With r2SCAN, we obtain for Ca<sub>16</sub>O<sub>32</sub>RhSi<sub>7</sub> [No. 8] a volume of 13.9 A^3/atom.
With r2SCAN, we obtain for Fe<sub>3</sub>Pt<sub>7</sub> [No. 123] a volume of 14.5 A^3/atom.